| Formula | Symmetry | Case | measured | Theory | Remark | Surface energy per unit area [J m⁻²] |
|---|---|---|---|---|---|---|
| MnFePtGa | F-43m | (110) surface, 8.5 Å film | - | GGA-PBEsol | doubtful: it includes the strain energy of another functional's geometry | 2.07 |
| gallium(III) arsenide | - | (110) surface plane, 16.3 Å thick film | surface energy 0.76 J/m² ((110) face, fracture surface energy) | Tersoff (force field) | - | 0.92 |